Simulation summary

Task: estimate the rVV10 result for CaPd2GeSi (No. 129).
Answer: formation energy -0.67 eV atom⁻¹

Q: What does DFT (r2SCAN) give for MnRh2Cu6 (No. 12)?
A: The formation energy is -0.06 eV atom⁻¹.

Task: estimate the DFT (r2SCAN) result for Y2TiMoCSi2 (Cm).
Answer: formation energy -0.73 eV atom⁻¹

Task: estimate the MACE-MPA-0 (machine-learned potential) result for LaGdGeN2O2 (No. 156).
Answer: formation energy -1.84 eV atom⁻¹

Q: What does r²SCAN+D3(BJ) give for AgZn2GaSe4 (No. 121) (remark: doubtful: it includes the strain energy of another functional's geometry)?
A: The formation energy is -0.66 eV atom⁻¹.

Task: estimate the DFT (PBEsol) result for KScNb2O6 (No. 121).
Answer: formation energy -2.63 eV atom⁻¹

Q: What does hybrid DFT (HSE06) give for LaYCu2O4 (No. 164)?
A: The formation energy is -2.50 eV atom⁻¹.

Task: estimate the DFT (r2SCAN) result for NiTa2O6 (nickel tantalate) (No. 65) (remark: not the ground state).
Answer: formation energy -2.67 eV atom⁻¹

Q: What does vdW-DF2 give for Ge6SSeTe4 (No. 164)?
A: The formation energy is -0.15 eV atom⁻¹.

Q: What does hybrid DFT (HSE06) give for Cs2Cu2ZrTe4 (No. 21)?
A: The formation energy is -0.93 eV atom⁻¹.

Task: estimate the r²SCAN+rVV10 result for C7H5ClO2 (No. 4).
Answer: formation energy -0.27 eV atom⁻¹

Task: estimate the LAK result for Hf3S5Te (No. 157) (remark: doubtful: it includes the strain energy of another functional's geometry).
Answer: formation energy -1.67 eV atom⁻¹

Task: estimate the DFT (PBEsol) result for Ga3Se2 (R-3m).
Answer: formation energy -0.32 eV atom⁻¹

Q: What does hybrid DFT (HSE06) give for HfTa2Rh3Zn6 (Cmm2) (remark: doubtful: it includes the strain energy of another functional's geometry)?
A: The formation energy is -0.39 eV atom⁻¹.

Task: estimate the PET-OMat-S (machine-learned potential) result for ScIn5B2N8 (No. 156).
Answer: formation energy -0.03 eV atom⁻¹

Task: estimate the RPA@r²SCAN result for cubic perovskite lead metastannate.
Answer: formation energy -1.59 eV atom⁻¹

Q: What does PET-MAD-S 1.6 (machine-learned potential) give for Pt3Ag5 (Cmmm)?
A: The formation energy is 0.01 eV atom⁻¹.

Q: What does PET-OMat-S (machine-learned potential) give for LiHg2GaTe4 (No. 121)?
A: The formation energy is -0.40 eV atom⁻¹.

Task: estimate the DFT (LDA) result for SrMgBi4O8 (Cm) (remark: doubtful: it includes the strain energy of another functional's geometry).
Answer: formation energy -1.81 eV atom⁻¹

Q: What does HSE06+D3(BJ) give for C26H16S2 (No. 13) (remark: doubtful: it includes the strain energy of another functional's geometry)?
A: The formation energy is 0.02 eV atom⁻¹.

Task: estimate the hybrid DFT (HSE06) result for B5PAs2Sb2 (No. 119) (remark: doubtful: it includes the strain energy of another functional's geometry).
Answer: formation energy 0.07 eV atom⁻¹

Q: What does DFT (PBEsol) give for In2Ga3As5 (Imm2)?
A: The formation energy is -0.25 eV atom⁻¹.

Q: What does DFT (LDA) give for Sn2GeSiN4 (No. 121) (remark: doubtful: it includes the strain energy of another functional's geometry)?
A: The formation energy is -0.11 eV atom⁻¹.

Q: What does DFT (PBEsol) give for Ba3SrMg4 (No. 123)?
A: The formation energy is -0.06 eV atom⁻¹.